{"compound": "bare TiN(100)", "system": "N atom (bonded to 2 C and Hf, and to Ti of the surface; N-C 1.46 to 1.47 Å, N-Hf 2.29 Å, N-surface Ti 2.28 Å; one of 2 alike) of intact adsorbed HfCp(NMe2)3, coverage 0.86 per nm²", "method": "PBEsol ΔSCF on r2SCAN+rVV10 geometries", "remark": "not checked against measurements; the hole is probably overscreened in this small cell", "N 1s binding energy shift with respect to N bound to 2 C and one Hf in gaseous CpHf(NMe2)3 after addition of the adsorbate-free surface's work function [eV]": -1.05}
{"compound": "fluorinated bixbyite In2O3(111) surface (10.1 F/nm²)", "system": "surface In atom (bonded to 2 F and 4 O; 2.1 Å below the surface's top heavy atom; one of 7 alike)", "method": "PBEsol ΔSCF on r2SCAN+rVV10 geometries", "remark": "its lab check passed, but had no case like this; one of several forms of this termination", "In 3d5/2 binding energy shift relative to the substrate peak [eV]": 0.57}
{"compound": "the reaction RhCl(CO)2* + B* → Rh(CO)2* + BCl* on Rh(211)", "method": "r2SCAN+rVV10//rev-vdW-DF2", "remark": "the same calculation in rev-vdW-DF2 missed its lab check; a lower path, on which other bonds change too, may exist; the barrier may be too low, as DFT didn't follow the whole path; the slab's lower magnetic state isn't used", "ΔE‡ from the separately adsorbed reactants [eV]": 1.45}
{"compound": "LaF3 surface with (0001) orientation", "system": "reaction La* + 3 F* + NH3(g) → La vacancy + LaF3(NH3)(g) at a top La atom (originally bonded to 9 F), 1.33 nm² cell", "method": "HSE06-D3(BJ)//r2SCAN+rVV10", "remark": "not checked against measurements", "ΔE_rxn per atom removed (overall reaction) [eV]": 4.92}
{"compound": "gas-phase reaction CH3CH2OH + Si(NH2)4 → NH3 + Si(NH2)3(OCH2CH3)", "system": "second reactant: a molecular model of an amino group; surface modeled: silicon nitride", "method": "transition-state theory with Eckart tunneling on PW6B95-D3(BJ)//ωB97X-D3(BJ)", "remark": "not checked against measurements", "decadic logarithm of the reaction rate constant in cm³ per molecule per second at 100 °C in the high-pressure limit": -23.8, "decadic logarithm of the reaction rate constant in cm³ per molecule per second at 200 °C in the high-pressure limit": -22.0, "decadic logarithm of the reaction rate constant in cm³ per molecule per second at 300 °C in the high-pressure limit": -20.7, "decadic logarithm of the reaction rate constant in cm³ per molecule per second at 400 °C in the high-pressure limit": -19.8}
{"compound": "CH3CC adsorbed on the Co/Si-terminated CoSi(100) surface", "method": "r2SCAN+rVV10//rev-vdW-DF2", "remark": "the same calculation in rev-vdW-DF2 missed its lab check; the slab's lower magnetic state isn't used", "reaction energy of formation from gaseous CH4 and gaseous H2 [eV]": 3.84}
{"compound": "a-GaZnO (Ga:Zn = 1:5)", "system": "Ga atom (neighbours O at 1.81, 1.83 and 1.91 Å; H at 1.59 Å; nearest metal Zn at 2.87 Å; 1.59 Å from the defect) at an O vacancy holding one H (charge +1; as H on metal; the missing O was bonded to 2 Ga and 1 Zn; nearest metals Ga at 1.7 Å, Zn at 1.8 Å, Ga at 3.0 Å, Zn at 3.5 Å and Zn at 3.5 Å)", "method": "LAK on r2SCAN geometries", "remark": "such values missed their lab check; a learned potential made the glass; includes a lasting rearrangement of the glass", "⁷¹Ga quadrupolar coupling constant C_Q [MHz]": 19.2, "EFG tensor asymmetry": 0.29}
{"compound": "Ag (silver)", "space_group": "Fm-3m, #225", "method": "TASK", "remark": "not checked against measurements", "G/A (ballistic) across (001) [×10¹⁵ S/m²]": 0.859, "G/A (ballistic) across (110) [×10¹⁵ S/m²]": 0.909, "G/A (ballistic) across (111) [×10¹⁵ S/m²]": 0.868, "⟨G/A⟩ in the ballistic limit, averaged over all plane normals [×10¹⁵ S/m²]": 0.883}
{"compound": "Sc in place of Al paired with a vacancy of N at the 180° domain wall on (21-30) in wurtzite AlN", "system": "an IDB* with a kink every 2½ cells, whose step moves those kinks, charge +1, defect at (0.333, 0.667, 0) and (0.667, 0.333, 0) of the non-polar parent's cell, one defect per 82 Å² of wall", "method": "r2SCAN+rVV10", "remark": "not checked against measurements; uncorrected for its images' field, which can attract the wall", "activation energy of the single wall step that crosses the defect, taken in the easier direction [eV]": 0.202, "E_a for the wall step through the defect, harder direction [eV]": 0.205, "largest overall uphill energy for the domain wall to get past the defect, easier of the two directions [eV]": 1.418, "overall energy barrier for the domain wall to pass the defect, harder direction [eV]": 1.427}
{"compound": "reduction [As(HPO4)(OH)4]⁻ + 2 H⁺ + 2 e⁻ → [As(HPO4)(OH)2]⁻ + 2 H2O in aqueous solution", "system": "ligand, in any protonation state: phosphate", "method": "ωB97M-V/SMD//B3LYP-D4 with 12 explicit outer waters plus a DLPNO-CCSD(T) correction found without them", "remark": "the method's mean absolute error on like measurements is 0.09 V", "standard electrode potential relative to the standard hydrogen electrode (SHE) [V]": 0.74}
{"compound": "hydroxylated monoclinic ZrO2(-111), with 4.5 bridging OH per nm²", "system": "reaction O-H* + HfCpCl3 → O-HfCl3* + CpH (HfCpCl3 = trichloro(cyclopentadienyl)hafnium), 1.33 nm² cell", "method": "optB88-vdW//r2SCAN+rVV10", "remark": "r2SCAN+rVV10 missed its lab check on barriers; a higher saddle may lie on the way", "E_TS − E(separated reactants) [eV]": -1.71}
{"compound": "amorphous InGaZnO4 (cooled at 3 K/ps)", "system": "In atom (with a share of the trapped electrons; neighbours O at 2.07, 2.10 and 2.36 Å; nearest metal In at 2.93 Å; 1.79 Å from the defect) at an O vacancy holding one H (charge -1; as H on metal; the missing O was bonded to 2 In and 1 Zn; nearest metals In at 1.8 Å, In at 1.8 Å, Zn at 2.0 Å, Ga at 3.0 Å and Ga at 3.4 Å)", "method": "r2SCAN meta-GGA", "remark": "such values missed their lab check, which had only other elements; a learned potential made the glass; metals trap two of the electrons, and in HSE06 such forms are almost never as stable as charge +1", "¹¹⁵In nuclear quadrupole coupling constant (C_Q) [MHz]": 387, "EFG tensor asymmetry": 0.70}